Sc5Al (space group P4/mmm, #123)
functional: DFT-r2SCAN
plasma frequency: 2.24 eV
rms Fermi velocity: 2.81 ×10⁵ m/s
resistivity times mean free path: 29.5 ×10⁻¹⁶ Ω m²
lowest plasma frequency: 1.03 eV
highest plasma frequency: 2.64 eV
resistivity times mean free path along best axis: 21.6 ×10⁻¹⁶ Ω m²

CsNaHg2F8 (space group P-1)
functional: r²SCAN shifted to the HSE06 gap
calculated onset above band gap: 0.11 eV
onset of direct absorption at 10 per μm: 2.37 eV
direct absorption at 589 nm: 0.00 per μm
efficiency of an ideal solar cell 0.5 μm thick by direct absorption: 3.4 %

MgCrF5 (space group P212121, #19)
functional: DFT-HSE06
calculated band gap: 5.35 eV

RbCdScS3 (space group P21/m, #11)
functional: r²SCAN+rVV10
electron density of states mass: 2.3 m_e
effective density of conduction states at 300 K: 9e+19 per cm³
distance to the next conduction band: 0.24 eV
hole mass: 1.3 m_e
hole density of states mass: 2.1 m_e
effective density of valence states at 300 K: 7.4e+19 per cm³

antiperovskite Mn3InN (space group Pm-3m)
functional: DFT-r2SCAN
colour CIELAB (L*): 71
colour CIELAB (a*): 2
colour CIELAB (b*): 0.00
colour CIELAB (C*): 2

Ce2Sc2Si2O (space group I4/mmm, #139)
functional: DFT-r2SCAN
electrons per atom (filled shells, Ce 5d): 2.1
band centre from the Fermi level (filled shells, Ce 5d): -2.07 eV
electrons per atom (filled shells, Ce 4f): 1.1
band centre from the Fermi level (filled shells, Ce 4f): -0.37 eV
electrons per atom (filled shells, Sc 3d): 1.7
band centre from the Fermi level (filled shells, Sc 3d): -2.99 eV

Zr2Fe3Ir (space group R-3m, #166)
functional: DFT-r2SCAN
bulk modulus: 163 GPa

TiIrCuZn (space group I-4m2, #119)
functional: DFT-r2SCAN
permittivity at 633 nm (ε1): 4.7
permittivity at 633 nm (ε2): 27